Simulation summary

With DFT-HSE06, we obtain for a neutral Nb vacancy in NbVRu2 (space group P4/mmm) (32-atom cell) a density of states within about 0.4 eV of the Fermi level of 0.565 states/eV per atom. Calculations on a neutral Sr-site vacancy in tetragonal ordered Sr0.5Ca0.5IrSi (space group P4mm) (24 atoms/cell) with DFT-r2SCAN yield a density of states within about 0.4 eV of the Fermi level of 0.458 states/eV per atom. With BEEF-vdW, we obtain for substitutional Zn on the Cu site in monoclinic Cu2SnTe3 (space group Cm) (1 out of 10) a density of states within about 0.4 eV of the Fermi level of 0.331 states/eV per atom. Calculations on trigonal Rb2LiRhBr6 (space group P-3m1) with DFT-PBEsol yield a formation energy of -1.3 eV per atom. Calculations on the (110) face of tetragonal Mg3La4Y (space group P4/mmm) (13.6 Å thick) with DFT-HSE06 yield a work function of 3.0 eV. Calculations on Ga substituting for Nb (site 1 of 3) in Nb5Si3 (space group Fmmm) (1 in 20) with DFT-HSE06 yield a density of states within about 0.4 eV of the Fermi level of 0.314 states/eV per atom. With DFT-HSE06, we obtain for the (10-10) surface of CeAgPb (space group P63mc) (8.4 Å film) a calculated band gap of 0.0 eV. Calculations on the (110) face of tetragonal Fe2CoPtNi2 (space group P4mm) (7.3 Å thick) with DFT-r2SCAN yield a density of states within about 0.2 eV of the Fermi level of 0.913 states/eV per atom, a spin polarisation near the Fermi level of -59.27 % and a largest spin moment on one atom of 3.208 μB. With DFT-HSE06, we obtain for WMo2Se2Te4 (space group P-6m2) a calculated widest gap near the Fermi level of 0.833 eV and a calculated gap between filled and empty levels of 0.833 eV. With r2SCAN+SOC, we obtain for a neutral Ga vacancy (8-fold site) in BaMg6Ga4 (space group P-6m2) (33-atom cell, from the pure elements) (remark: doubtful: it includes the strain energy of another functional's geometry) a formation energy of 1.2 eV. With r2SCAN+D3(BJ)-ATM, we obtain for a sheet of Mo2S3Te (space group C2/m) (3 layers) a calculated smallest direct gap of 1.448 eV. Calculations on the (110) face of orthorhombic PtAuAg2 (space group Pmm2) (9.2 Å thick) with r2SCAN+D3(BJ)-ATM+SOC (remark: doubtful: the k-mesh, or the interpolation on it, may be too coarse) yield a work function of 4.9 eV.